First-principles data

[GGA-PBE] MgAuIn intermetallic (space group #216): magnetic moment = 0.0 μB per atom
[r²SCAN] tetragonal CsAuI3: magnetic moment = 0.0 μB per atom